Computed values

Within BEEF-vdW on rescaled rev-vdW-DF2 geometries, a single Mo-for-Ti substitution 1.1 Å under the mixed Si–Ti termination of Ti5Si3(0001) (remark: the same calculation in rev-vdW-DF2 missed its lab check on pure metals) is found to have a substitutional energy of Mo at the Ti site (μ_Mo and μ_Ti from the pure solids) of 0.28 eV and an energy change on moving the impurity to this site from an equivalent site 3.8 Å below the surface of 0.09 eV.
Within rev-vdW-DF2//r2SCAN+rVV10, the ligand transfer F* + AlCl(CH3)2 → Cl* + AlF(CH3)2, which hands Cl to a top La atom (originally bonded to 9 F; already with 1 Cl in place of as many F) on LaF3(0001) (cell area 1.33 nm²) (remark: r2SCAN+rVV10 missed its lab check on barriers; a higher saddle may lie on the way; a lower path may exist; other bonds change too; the products lie above the transition state; the saddle covers only part of the step; the saddle may be that of another motion) is found to have a barrier height measured from the adsorbed state of 0.32 eV and a relative energy of the transition state, with the separated reactants as zero of -1.25 eV.